Simulation summary

Calculations on N at an interstitial site (N_i) in zinc-blende gallium(III) arsenide (in its lowest form at each charge) with HSE06 yield a (0/-1) charge transition level above the VBM at -1.5% hydrostatic volume change of 0.920 eV, a (0/-1) charge transition level above the VBM at +1.5% hydrostatic volume change of 0.927 eV, a defect level (0/-1) above E_v with -2% biaxial strain in the (001) plane, in the energetically preferred orientation of 0.835 eV, a defect level (0/-1) above E_v with +2% biaxial strain in the (001) plane, in the energetically preferred orientation of 0.797 eV, a defect level E(0/-1) − E_v in the most stable orientation, uniaxially stressed along [110] to -1% strain of 0.887 eV and a defect level E(0/-1) − E_v in the most stable orientation, uniaxially stressed along [110] to +1% strain of 0.881 eV. Calculations on the reaction Ge-O + HBr → Ge-Br + H-O of one molecule with one Ge-O bond in a-GeO2 (at one 1.74 Å bond picked as typical, with the attacked Ge bonded to 4 O, and the leaving O to 2 Ge at an angle of 127° to the bond) with PBE0-D3(BJ) on r2SCAN+rVV10 geometries (remark: not checked against measurements; a learned potential made the glass) yield an energy of the molecular precursor state relative to the gas-phase molecule plus the empty glass of -0.47 eV. Calculations on gaseous Ni(tmeda)(OOH)Cl (tmeda: tetramethylethylenediamine) with ωB97M-V//ωB97X-D3(BJ) yield a spin multiplicity of the ground state of 3. With PW6B95-D3(BJ)//ωB97X-D3(BJ), we obtain for the reactant complex of the gas-phase oxidative addition CuCp + CH3CH2I → Cu(C2H5)CpI (singlet) (remark: not checked against measurements) an enthalpy change from the free reactants at 298 K of -109.3 kJ/mol. Calculations on antipolar Pbca ZrO2:Al (Al on 6.25% of cation sites, compensating O vacancies on 1.56% of O sites), adjacent cation planes normal to b of the polar phase filled with dopant in turn (stress-free, Zr30Al2O63 cell) with r2SCAN+rVV10 yield an ECN(Al) of 5.1, a mean Al bond length of 1.932 angstrom, an ECN(Zr) of 6.7, a mean Zr bond length of 2.143 angstrom, an ECN(O) of 3.3 and a mean O bond length of 2.125 angstrom. With r2SCAN + T-matrix and Boltzmann transport, we obtain for As replacing Hf (AsHf) in monoclinic hafnia (charge +1, no free-carrier scattering, averaged over directions) (remark: this method missed its lab check on dopants that give free carriers; the defect's scattering is probably a little low; the host's anharmonic force constants fit less well than usual) a defect density required to reduce the lattice thermal conductivity by 10% at 300 K of 5.9e+19 per cm³ and a defect density required to reduce the lattice thermal conductivity by 50% at 300 K of 9.7e+20 per cm³. With r2SCAN+rVV10 on rescaled r2SCAN geometries, we obtain for F trapped at a vacancy of Al in Ta2AlC (P63/mmc) (remark: not checked against measurements) a log10 of the vacancy-to-host-atom ratio at which half of the fluorine is trapped at 100 °C of -16.5, a log10 of the vacancy-to-host-atom ratio at which half of the fluorine is trapped at 400 °C of -9.5 and a log10 of the vacancy-to-host-atom ratio at which half of the fluorine is trapped at 800 °C of -6.3. With LAK on r2SCAN geometries, we obtain for rutile GeO2 (P42/mnm) with Hf on 2.08% of the Ge sites (7.5×10²⁰ cm⁻³) (periodic array of neutral dopants, at the undoped r2SCAN lattice, no spin-orbit coupling) (remark: not checked against measurements) a ratio of free-carrier concentration in the host bands to dopant concentration of 0.00. Calculations on a 3-atom Fe cluster on the β-Si3N4(10-10) surface terminated by 4.5 NH2 and 4.5 NH per nm² with r2SCAN+rVV10 (remark: this method missed its lab check; reactions weren't searched for, so a lower one may exist) yield an energy difference E(surface bonds broken) − E(lowest intact form) of -0.30 eV. Calculations on an O dangling bond (backed by one Si) with added F near the interface of SiO2 on Si(001) (model 2) (3.8 Å into the amorphous SiO2 from interface 2) with HSE06 (remark: one site in one model; one charge is only metastable; a lower structure may be missing; the passivant doesn't stay bonded at the defect; the defect moves or rebonds away from this site; its depth differs with its charge; this method missed its lab check) yield an ε(-1/-2) − E_VBM, Si of 1.32 eV. With LAK + Landauer transport, we obtain for Cl at the Σ27 (115)[1-10] symmetric tilt grain boundary in fcc Cu (substituting for Cu, 3.01 solute atoms per nm²) (remark: the same calculation in r2SCAN missed its lab check on pure metals' clean boundaries; may depend on the cell's size; the solute changed the boundary's structure; may not be converged) an excess specific resistance relative to the clean boundary of 0.308 fΩ m², an area-normalized resistance of 0.432 fΩ m², an average reflection probability R of 32.8 % and a Landauer conductance per unit cross-sectional area of 0.7577 ×10¹⁵ S/m². With r2SCAN+rVV10//rev-vdW-DF2, we obtain for CH3OH* dissociation to CH2OH* and H* on the Ir(111) surface at a Cp precoverage of 1.9 nm⁻² (1.61 nm² cell) (remark: the same calculation in rev-vdW-DF2 missed its lab check on clean surfaces' barriers; the layer has a lower arrangement that the search missed; it binds differently on the clean surface; the clean surface's cell may differ in width) a transition-state destabilisation relative to the clean surface, both energies referenced to the gas (positive = less stable) of 0.18 eV. Calculations on a Hf–Ti defect pair (HfZr–TiZr) in monoclinic zirconium dioxide (P21/c, No. 14) (charge -2, spin 1, about C1 symmetry, nucleus: O with 2 Zr at 2.11 to 2.20 Å, 1 Hf at 2.12 Å and 1 Ti at 2.31 Å, 2.31 Å from the atom with the most spin) with r2SCAN on HSE06 geometries yield a ¹⁷O nuclear quadrupole coupling e²Qq/h of -0.78 MHz and a net unpaired spin inside the atomic Voronoi polyhedron of 0.024 electrons. Calculations on the reactant-complex minimum on the gas-phase potential energy surface for the oxidative addition NiCl2 + SiH2Cl2 → Ni(SiH2Cl)Cl3 (triplet) with ωB97X-D3(BJ) yield a d(Si–Cl) for the bond broken by the reaction of 2.10 angstrom, a MBO(Si–Cl) for the bond broken during the reaction of 0.94, a r_Ni–Si (bond formed during the reaction) of 3.52 angstrom, a Ni-Si MBO (bond formed on reaction) of 0.00, a r_Ni–Cl (bond formed during the reaction) of 2.39 angstrom and a Ni-Cl MBO (bond formed on reaction) of 0.41. Calculations on La replacing Al (LaAl) in purple gold (Fm-3m, No. 225) (rich limits set by the pure elements or spontaneous vacancies, ignoring other compounds) with PBEsol on r2SCAN geometries (remark: not checked against measurements) yield a heat of solution of bulk lanthanum at the Au-rich limit of 1.10 eV and a heat of solution of bulk lanthanum at the Al-rich limit of 1.78 eV. Calculations on Si-O bond breaking by H3PO4(aq) in SiO2 modeled as a SiF3-OSi(OH)3 cluster (4 further explicit waters, etchant at 1 mol/L, associative path) with ωB97M-V/SMD//B3LYP-D4 (remark: this method missed its lab check; the vibrations don't confirm a saddle) yield a ΔE_elec of TS5 (Si-O bond rupture) relative to infinitely separated reactants of -40.0 kJ/mol. Calculations on Ag on Zn's site in wurtzite ZnO (P63mc) (charge -1, no free-carrier scattering, 1e20 defects/cm³, 300 K, relaxation-time approximation) with HSE06 (partly with r2SCAN force constants) + T-matrix and Boltzmann transport (remark: the same calculation in r2SCAN missed its lab check on dopants that give free carriers; the defect's scattering is probably a little low) yield an upper cutoff frequency for 50% of the cumulative phonon thermal conductivity of 2.4 THz and a cutoff phonon mean free path for 50% accumulation of κ_lat of 51 nm. With r2SCAN, we obtain for an O atom (bonded to 2 In and 1 Zn; 3.55 Å from the defect) at interstitial H (charge -1; as a hydroxyl; nearest metals Zn at 2.6 Å, Zn at 2.6 Å, In at 2.6 Å, In at 2.6 Å and Ga at 2.7 Å) in amorphous In-Ga-Zn oxide (In:Ga:Zn = 5:1:3) (remark: such values missed their lab check; a learned potential made the glass; metals trap two of the electrons, and in HSE06 such forms are almost never as stable as charge +1; includes a lasting rearrangement of the glass) a C_Q(¹⁷O) of 5.49 MHz and an asymmetry parameter η of the electric field gradient tensor of 0.39. Calculations on near-surface Cl migration away from the bulk at Al-terminated θ-CuAl2(001) (1.4 Cl atoms/nm², from its most stable site 2.15 to 5 Å deep to that up to 2.15 Å deep) with BEEF-vdW + harmonic transition-state theory on rescaled rev-vdW-DF2 geometries and vibrations (remark: not checked against measurements; metastable, as a structure with a displaced host atom lies lower) yield a lg(k/s⁻¹) at 200 °C of 6.5, a lg(k/s⁻¹) at 300 °C of 7.6 and a lg(k/s⁻¹) at 400 °C of 8.3. With HSE06 (relaxed in HSE06) + transition-state theory with r2SCAN prefactors, we obtain for a single H2 molecule in an interstitial position in amorphous 1:3 In-Zn oxide (mean over sites beside voids) (remark: a learned potential made the glass; not checked against measurements) a log10 of the lowest-barrier hop rate per second for H2 migration, charge 0, at 100 °C of 0.5. With r2SCAN+rVV10, we obtain for polar o-HfO2 co-doped on the cation sublattice with Sc (3.12%) and P (3.12%) (stress-free, one quasi-random Hf30ScPO64 cell) an ECN(O) of 3.2 and a mean O bond length of 2.088 angstrom. Calculations on interstitial P in rock-salt PbSe (Fm-3m) with DD-RSH-CAM (remark: a lower state may be missing; spin-orbit coupling matters here, and is left out; this method missed its lab check) yield an acceptor ionization energy (0/-1) of 0.18 eV and a (0/-1) defect level below the bottom of the conduction band of 0.35 eV. Calculations on a shorted capacitor of wurtzite Al0.86B0.14N (0001) between Ti(0001) electrodes (8 cation planes thick, ordered alloy with zigzag chains of the rarer cation, hcp Ti strained to fit the film, single domain) with r2SCAN+rVV10 (remark: not checked against measurements; an electrode reconstructed; an interface reacted) yield a zero-field P_z of the mid-film structure (layered hexagonal reference) of 138.9 μC cm⁻², a displacement field D in the middle of the film of 138.9 μC cm⁻² and an out-of-plane strain at the film center relative to bulk with the same in-plane lattice parameters of 0.2 %. Calculations on an O atom (neighbours Ga at 1.91 Å (which has 4 O), Zn at 2.02 Å (4 O), In at 2.16 Å (6 O), In at 2.37 Å (6 O)) in amorphous In-Ga-Zn oxide (In:Ga:Zn = 3:2:1) (defect-free, quenched sample 7) with HSE06 ΔSCF on r2SCAN geometries (remark: not checked against measurements; a learned potential made the glass) yield an oxygen 1s core-level binding energy minus its mean value in the film without defects of 0.49 eV.